Relaxed structures from a DFT study of these cases:
- bulk polar (Pca21) Hf0.5Zr0.5O2; ordered alloy, stress-free
- bulk fluorite-type CoSi2; stress-free
- a shorted capacitor of polar (Pca21) Hf0.5Zr0.5O2 (001) between Si-ended CoSi2(001) electrodes; 8 cation planes thick, ordered alloy, fluorite-type CoSi2 strained to fit the film, abrupt single-domain model

They can include metastable forms, forms that only their symmetry keeps from distorting, and reference structures, such as a clean host or a free molecule. Many lattices were held, and may come from another functional. Learned potentials proposed many of the starting structures, and made any amorphous part.

A periodic stack of film and electrode (6 Co, 1 F, 8 Hf, 32 O, 16 Si and 8 Zr atoms), relaxed in r2SCAN+rVV10 with its third lattice vector free:
71
Lattice="0.0015 5.0351 0 -5.2453 0 0 0.2385 2.2723 31.3271" pbc="T T T"
O -1.886 0.958 0.652
O -4.519 1.643 0.673
O -1.214 3.621 1.243
O -3.86 4.026 1.24
Hf -5.061 2.654 2.5
Zr -2.44 5.013 2.503
O -0.673 0.959 3.208
O -3.303 1.688 3.187
O -1.372 3.632 3.763
O -4.016 4.03 3.765
Zr -2.776 2.654 5.039
Hf -0.155 4.99 5.032
O -1.919 0.931 5.71
O -4.548 1.66 5.734
O -1.204 3.623 6.297
O -3.849 4.026 6.297
Hf -5.062 2.662 7.561
Zr -2.44 5.004 7.568
O -3.297 1.693 8.232
O -0.668 0.958 8.264
O -1.366 3.628 8.823
O -4.011 4.032 8.832
Zr -2.773 2.646 10.093
Hf -0.157 4.989 10.092
O -1.932 0.912 10.747
O -4.546 1.66 10.786
O -1.203 3.608 11.354
O -3.851 4.019 11.366
Hf -5.046 2.662 12.619
Zr -2.437 4.994 12.62
O -0.638 5.953 13.236
O -3.277 1.692 13.295
O -1.355 3.604 13.882
O -3.983 4.027 13.912
Hf -0.165 5.025 15.087
Zr -2.786 2.653 15.176
O -4.653 1.774 15.725
O -1.933 5.922 15.707
O -1.236 3.66 16.397
O -3.931 4.199 16.506
F -3.047 2.02 17.567
Hf -5.034 2.753 17.609
Zr -2.395 5.009 17.69
O -0.723 6.171 18.469
O -1.166 3.745 18.775
Si -3.705 3.487 20.137
Si -0.76 6.23 20.229
Si -3.412 6 20.306
Si -0.938 3.629 20.431
Co -2.236 2.367 21.546
Co -4.881 4.882 21.568
Si -3.559 3.614 22.985
Si -0.939 3.621 23.028
Si -3.55 6.138 22.983
Si -0.933 6.139 23.02
Co -4.86 2.371 24.366
Co -2.257 4.864 24.366
Si -3.564 6.137 25.711
Si -0.936 6.131 25.714
Si -3.553 3.621 25.765
Si -0.933 3.611 25.76
Co -2.251 2.319 27.173
Co -4.877 4.908 27.171
Si -1.056 6.012 28.418
Si -3.665 6.23 28.419
Si -0.77 3.483 28.515
Si -3.393 3.742 28.508
O -1.15 6.002 30.091
O -3.78 6.264 30.091
Zr -2.544 4.938 31.299
Hf 0.084 7.24 31.323

A periodic stack of film and electrode (6 Co, 1 F, 8 Hf, 32 O, 16 Si and 8 Zr atoms), relaxed in r2SCAN+rVV10 with its third lattice vector free:
71
Lattice="0.0015 5.0351 0 -5.2453 0 0 0.0051 2.2315 31.1656" pbc="T T T"
Hf -0.148 4.912 0.05
O -1.886 0.939 0.723
O -4.46 1.594 0.659
O -1.201 3.551 1.204
O -3.836 3.952 1.213
Hf -5.043 2.574 2.482
Zr -2.437 4.956 2.5
O -0.654 0.882 3.194
O -3.31 1.603 3.211
O -1.364 3.555 3.74
O -4.014 3.95 3.747
Zr -2.766 2.585 5.031
Hf -0.141 4.918 5.021
O -1.905 0.86 5.696
O -4.536 1.584 5.737
O -1.191 3.554 6.285
O -3.837 3.956 6.283
Hf -5.05 2.595 7.553
Zr -2.429 4.938 7.556
O -3.285 1.625 8.227
O -0.661 0.894 8.255
O -1.356 3.565 8.815
O -4 3.968 8.816
Zr -2.763 2.584 10.086
Hf -0.143 4.929 10.079
O -1.911 0.859 10.751
O -4.539 1.603 10.771
O -1.192 3.556 11.349
O -3.836 3.964 11.348
Hf -5.041 2.604 12.606
Zr -2.42 4.93 12.616
O -3.265 1.64 13.251
O -0.633 5.913 13.278
O -1.336 3.552 13.883
O -3.984 3.973 13.885
Zr -2.765 2.557 15.124
Hf -0.148 4.948 15.119
O -1.917 5.873 15.743
O -4.543 1.62 15.781
O -1.211 3.54 16.449
O -3.858 3.977 16.448
Hf -4.979 2.702 17.668
Zr -2.36 4.815 17.699
O -3.609 1.315 18.304
O -0.971 6.227 18.296
Si -3.673 3.746 19.963
Si -1.018 3.738 19.957
Si -3.616 6.248 20.03
Si -1.023 6.252 20.023
Co -2.337 2.472 21.273
Co -4.963 5.039 21.282
Si -3.646 3.756 22.695
Si -1.031 3.756 22.691
Si -3.65 6.276 22.732
Si -1.026 6.274 22.743
Co -4.952 2.519 24.087
Co -2.349 4.998 24.092
Si -1.028 3.75 25.426
Si -3.66 6.28 25.438
Si -1.034 6.27 25.433
Si -3.639 3.763 25.502
Co -2.331 2.444 26.92
Co -4.982 5.057 26.914
Si -0.648 3.426 27.998
Si -1.272 6.039 28.149
Si -3.432 3.954 28.17
Si -3.98 6.6 28.21
F -0.795 3.579 29.721
O -1.366 6.055 29.828
O -3.986 6.369 29.884
Zr -2.751 4.871 31.06
